According to HSE06 (relaxed in HSE06), the O-site N dopant in a-InGaZnO4 (O site originally coordinated by Ga (1.89 Å), Zn (1.95 Å) and In (2.12 Å)) (remark: a learned potential made the glass; not checked against measurements, and a related check on crystals missed; one site in one model) has a (0/-) acceptor level below the conduction band of 0.94 eV and a (0/-) acceptor level above the valence band of 1.50 eV.
At the r²SCAN+rVV10 level, a C atom (in C7H8OSi; bonded to 2 C and Si) of the adsorbed product of the step O-H* + O-SiPh(OMe)2* → (O)2SiPh(OMe)* + MeOH (earlier: SiPh(OMe)3 binds at O-H and loses OMe as MeOH) on amorphous SiO2 bearing 4.1 OH groups per square nanometer (0.69 nm⁻² coverage) (remark: one small patch, and a learned potential made the glass; the surface is metastable, as it has a lower form; the product may have lower forms) shows a C-C bond distance of 1.40 angstrom, a bond distance R(C–Si) of 1.84 angstrom and a height above the topmost non-hydrogen atom of the adsorbate-free surface of 2.0 angstrom.